Computed values

Crystal	Space group	System	Theory	r2SCAN+G0W0 band gap with SOC [eV]	Exchange splitting of the conduction band edge from G0W0 on top of r2SCAN including spin-orbit coupling [eV]	E(lowest empty d) − E_CBM (G₀W₀/r²SCAN + SOC) [eV]
chromium(III) vanadate-III	-	start: r²SCAN	spin-polarised G₀W₀@r²SCAN (with PBEsol+U's spin-orbit coupling added)	3.19	0.00	0.00
TiV2O4	Fd-3m	start: r²SCAN	spin-polarised G₀W₀@r²SCAN (with PBEsol+U's spin-orbit coupling added)	1.38	0.00	0.00